HSE06 predicts that BiGaO₃ [No. 8] has a calculated smallest valence-to-conduction band separation at the same k-point of 4.00 eV.
r²SCAN gives Ba₅HgSb₃ [No. 193] a calculated bandgap energy of 0.00 eV.
r²SCAN gives RhRuO₄ [No. 65] a ρ of 7.14 g/cm^3, a cohesive energy (E_coh) of 4.95 eV per atom and a Fermi-level density of states of 0.349 per eV per atom.
r²SCAN predicts that Zn₃Al₂Se₆ [No. 146] has a ρ of 4.57 g/cm^3, an energy relative to competing phases of 21 meV/atom and a cohesive energy (E_coh) of 3.35 eV per atom.
r²SCAN gives BeB₂C₂ [No. 9] a calculated bandgap energy of 1.61 eV.
Measurements on ThO2 (Fm-3m) find a band gap of 5.75 eV. HSE06 predicts that ThO₂ [No. 225] has a calculated smallest valence-to-conduction band separation at the same k-point of 6.21 eV.
r²SCAN predicts that SnSiP2 [R3m] has a magnetization M of 0.00 μB/atom.
r²SCAN+rVV10 predicts that RbSc₂O₃F [No. 11] has an atomic volume of 16.4 Å³/atom.